| crystal | case | method | remark | quadrupole coupling C_Q of ¹¹⁵In [MHz] | field-gradient asymmetry η |
|---|---|---|---|---|---|
| low-density amorphous InGaZnO4 (5.53 g/cm³) | In atom (with a share of the trapped electrons; neighbours O at 2.07, 2.22, 2.32, 2.58 and 2.60 Å; nearest metal Ga at 2.69 Å; 1.82 Å from the defect) at an O vacancy (charge 0; the missing O was bonded to 2 In and 1 Ga; nearest metals Ga at 1.2 Å, In at 1.8 Å, In at 2.6 Å, Ga at 3.3 Å and Zn at 3.6 Å) | LAK on r²SCAN geometries | such values missed their lab check, which had only other elements; a learned potential made the glass | -387 | 0.65 |